First-principles data

With vdW-DF-cx, we obtain for CaPdAl6 (P4/mmm) an E_form of -0.4 eV/atom.
Calculations on Ca6Al2C (C2/m) with WC (remark: doubtful: it includes the strain energy of another functional's geometry) yield an E_form of -0.1 eV/atom.
Calculations on YScIn2N4 (R-3m) with DFT (r2SCAN) yield an E_form of -1.0 eV/atom.
With HSE06+D3(BJ), we obtain for Fe2Ta2TeSe5 (Pm) (remark: not the ground state) an E_form of -0.6 eV/atom.
With DFT (r2SCAN), we obtain for CaSe3 (Cmcm) an E_form of -1.0 eV/atom.
Calculations on Ge2AlTaO6 (Pmm2) with SevenNet-0 (machine-learned potential) yield an E_form of -2.1 eV/atom.
Calculations on Zr3Si4C7 (R3m) with AM05 (remark: doubtful: it includes the strain energy of another functional's geometry) yield an E_form of 0.0 eV/atom.
Calculations on TaPt (P4/nmm) with hybrid DFT (HSE06) yield an E_form of -0.8 eV/atom.
Calculations on CaFe2Al3 (P4/mmm) with DFT (PBEsol) (remark: doubtful: it relaxed to a cell whose proportions differ from the given one's by over 8%) yield an E_form of -0.2 eV/atom.
Calculations on CsAg2CeCl6 (R3) with DFT (PBEsol) yield an E_form of -1.5 eV/atom.
Calculations on Li2CdSiSe3Te (Cm) with r2SCAN-L yield an E_form of -0.8 eV/atom.
Calculations on In4Al3P6Sb (Cm) with r2SCAN+D3(BJ)-ATM (remark: doubtful: it includes the strain energy of another functional's geometry) yield an E_form of -0.5 eV/atom.
With DFT (PBEsol), we obtain for BaPtSn2 (R-3m) an E_form of -0.8 eV/atom.
Calculations on TiNbRu4Al2 (Pmm2) with DFT (r2SCAN) yield an E_form of -0.4 eV/atom.
With r2SCAN+rVV10+SOC, we obtain for SrPb4Se5 (Immm) an E_form of -0.9 eV/atom.
With revTPSS, we obtain for In4C2SSe (I-4) (remark: doubtful: it includes the strain energy of another functional's geometry) an E_form of 0.2 eV/atom.
Calculations on LuNi4In (F-43m) with LAK (remark: doubtful: it includes the strain energy of another functional's geometry) yield an E_form of -0.3 eV/atom.
With PET-OMat-S (machine-learned potential), we obtain for MgCu2GeSe4 (I-42m) an E_form of -0.5 eV/atom.
With SevenNet-0 (machine-learned potential), we obtain for ordered AlAs0.8Sb0.2 (R3m) an E_form of -0.4 eV/atom.
With DFT (PBEsol), we obtain for Cs2AcLaS3O (Pm) an E_form of -2.0 eV/atom.
Calculations on Ta2Sn2S7Se (P3m1) with hybrid DFT (HSE06) (remark: doubtful: it includes the strain energy of another functional's geometry) yield an E_form of -0.7 eV/atom.
With optB88-vdW, we obtain for Rh2PtAl3 (P4/mmm) an E_form of -1.0 eV/atom.
Calculations on NaBiTi2O6 (Pmm2) with DFT (PBEsol) (remark: doubtful: it relaxed to a cell whose proportions differ from the given one's by over 8%) yield an E_form of -2.5 eV/atom.
Calculations on Ga4Se3STe2 (Cm) with DFT (PBEsol) yield an E_form of -0.5 eV/atom.